With DFT-LDA, we obtain for the neutral oxygen interstitial (O_i) in IrMgP (P31m) (cell size N_atoms = 27) a density of states within about 0.4 eV of the Fermi level of 0.275 states/eV per atom.
With DFT-LDA, we obtain for a neutral Ba vacancy in Ba2In7Al (P-4m2) (30-atom cell) a density of states within about 0.4 eV of the Fermi level of 0.337 states/eV per atom.
Calculations on GaCuAuSc (F-43m) with vdW-DF2 yield a density of states within about 0.4 eV of the Fermi level of 0.444 states/eV per atom.
With WC, we obtain for the neutral nitrogen interstitial (N_i) in In4CuPd (I422) (cell size N_atoms = 24) (remark: doubtful) a density of states within about 0.4 eV of the Fermi level of 0.344 states/eV per atom.
With r²SCAN+rVV10, we obtain for a neutral Pt vacancy (site 4 of 5) in MoFePt14 (P4/mmm) (32-atom cell) a density of states within about 0.4 eV of the Fermi level of 0.949 states/eV per atom, a spin polarisation near the Fermi level of 2.09 %, a net spin moment of the cell of 9.447 μB and a largest spin moment on one atom of 3.592 μB.
With OFR2, we obtain for Se substituting for P (next to 2 Al and 2 In) in In2Al4N3P3 (Cm) (16.7% Se) a density of states within about 0.4 eV of the Fermi level of 0.138 states/eV per atom.
With r²SCAN, we obtain for CuThAsO (P4/nmm) a density of states within about 0.4 eV of the Fermi level of 0.043 states/eV per atom.
With BEEF-vdW, we obtain for Sr2Rh3PdGe4 (P-4m2) a density of states within about 0.4 eV of the Fermi level of 0.622 states/eV per atom.